Simulation summary

rev-vdW-DF2 run on a 4-atom Sn cluster on Si(100)-(2×1), with one H on each dimer atom, lowest form found, unreacted with the surface (remark: the same calculation in r2SCAN+rVV10 missed its lab check; the intact adatom is only metastable; rests on an intact structure that is metastable against reacting with the surface) finished: binding energy per atom against isolated adatoms (positive if bound) = 1.30 eV, energy to detach one atom as an isolated adatom = 2.09 eV
r2SCAN+rVV10 run on 2-atom titanium cluster on oxygen-covered Mo(110) (1/2 monolayer, three-fold hollows, 2×1), lowest-energy structure found, surface reactions included (remark: this method missed its lab check; it reacts with the surface, and a lower structure may well be missing) finished: binding energy per atom against isolated adatoms (positive if bound) = 0.85 eV, energy per atom relative to the bulk metal = -1.02 eV, binding energy per atom against free atoms (positive if bound) = 5.89 eV
HSE06+D3(BJ)//r2SCAN+rVV10 run on Ag4 cluster adsorbed on monolayer MoSe₂, best structure from the search, no reaction with the substrate (remark: the same calculation in r2SCAN+rVV10 missed its lab check) finished: binding energy per atom against isolated adatoms (positive if bound) = 0.76 eV, binding energy per atom against free atoms (positive if bound) = 1.64 eV, energy to split into adsorbed clusters of 2 and 2 atoms = 1.11 eV
DFT-PBEsol run on manganese cluster containing 6 atoms, supported on aluminum(111), best structure from the search, no reaction with the substrate (remark: the same calculation in r2SCAN+rVV10 missed its lab check; a larger cell may hold a lower, longer shape; rests on an intact structure that is metastable against reacting with the surface; a cluster reacted with the surface in this method) finished: binding energy per atom against isolated adatoms (positive if bound) = 0.82 eV, energy to detach one atom as an isolated adatom = 1.05 eV, binding energy per atom against free atoms (positive if bound) = 3.34 eV, energy to split into adsorbed clusters of 4 and 2 atoms = 1.48 eV, energy to split into adsorbed clusters of 3 and 3 atoms = 0.99 eV